Simulation summary

Crystal  Symmetry  Functional  Result
CuAgF3  Pbam  r²SCAN+U  net spin moment 0.00 μ_B/atom
Bi3SnAu3  R-3  r²SCAN+rVV10  absorptive part of the interband relative permittivity at 3 eV 13; absorptive part of the interband relative permittivity at 5 eV 4.7
Au2PdY3  P4/mmm  DFT-r2SCAN  distance between the nearest yttrium and palladium atoms 3.05 Å; distance between the nearest yttrium and gold atoms 3.09 Å
Rb2PuSi3O9  P63/m  r²SCAN+U  ΔH_f -3.07 eV per atom
C16H16N2O2  P-1  r²SCAN+rVV10  occupation n_2p per C atom 2.8; DOS-weighted average of E − E_VBM over occupied C 2p states -5.35 eV; occupation n_1s per H atom 0.7; DOS-weighted average of E − E_VBM over occupied H 1s states -6.04 eV; occupation n_2p per O atom 4.1; DOS-weighted average of E − E_VBM over occupied O 2p states -5.06 eV
Ba4NS  C2/m  r²SCAN+rVV10  ΔH_f -1.04 eV per atom
Zn5Ni2Sr5  C2/m  DFT-r2SCAN  ω_p 3.26 eV; rms electron group velocity at E_F 3.95 ×10⁵ m/s; ρλ 21.0 ×10⁻¹⁶ Ω m²; smallest intraband plasma frequency 2.96 eV; highest plasma frequency ω_p in any direction 3.49 eV; resistivity–mean free path product along the best axis 18.2 ×10⁻¹⁶ Ω m²
Sr3MnTiO7  I4mm  r²SCAN+U  conduction-band density-of-states effective mass 1.1 m_e; CB effective density of states at room temperature 2.9e+19 cm^-3; gap to the next-higher conduction band in the same spin channel 1.26 eV; hole mass 2.6 m_e; hole density-of-states effective mass 4.2 m_e; valence-band effective DOS at room temperature 2.2e+20 cm^-3
BaNb2O6 (barium metaniobate)  P4/m  DFT-r2SCAN  ΔH_f -3.09 eV per atom
Mn3(P2O7)2  P-1  r²SCAN+U  average Bader charge of Mn 1.82 e; average Bader charge of P 3.89 e; average Bader charge of O -1.50 e
Ga2RhHf2  C2/m  DFT-r2SCAN  reflectance at 450 nm 46 %; reflectance at 550 nm 51 %; reflectance at 633 nm 56 %; reflectance at 650 nm 57 %
MoTa2Ba3O9  P-3m1  r²SCAN+U  average Bader charge of Ba 1.57 e; average Bader charge of Ta 2.80 e; average Bader charge of Mo 1.91 e; average Bader charge of O -1.36 e